Computed values

## HfTa3Cr4 (space group P4/mmm)
SG4 results
mean atomic volume: 14.8 Å^3/atom

## CdGd3O (space group R-3m)
SevenNet-0 (machine-learned potential) results
mean atomic volume: 22.9 Å^3/atom